Computed values

| formula | symmetry | system | method | substitution energy [eV] |
|---|---|---|---|---|
| Sn3GeSi2N8 | R3m | P substituting for N (next to 2 Si and 2 Sn), 1 in 16 | PET-OMAD-S (machine-learned potential) | 2.55 |
| rhombohedral AuCuMg4Rh2 | R-3m | Cd atom occupying a Mg lattice site (14-fold site), substitution level 1/16 | PBEsol | 0.49 |